Simulation summary

Crystal & Case & Method & Remark & Electronic reaction energy ΔE$_r$ [eV] & Free energy change of the reaction at 200 °C, 1 bar of each gas [eV] & Free energy change of the reaction at 300 °C, 1 bar of each gas [eV] & Free energy change of the reaction at 400 °C, 1 bar of each gas [eV] \\
\hline
the reaction MoHCp(CO)3(g) + 5 H2O2(g) → Mo(s) + 5 CO2(g) + 3 CO(g) + 8 H2(g) & - & RPBE//rev-vdW-DF2 & this method missed its lab check, putting depositions too far uphill & -11.40 & -18.84 & -20.06 & -21.29 \\
reaction Ru(EtCp)(dmpd)(g) + 2 (CH3)3CNH2(g) → Ru(s) + 10 C2H4(g) + 2 HCN(g) & dmpd: 2,4-dimethylpentadienyl & rev-vdW-DF2 & this method missed its lab check, putting depositions too far uphill & 10.64 & 2.56 & 1.07 & -0.41 \\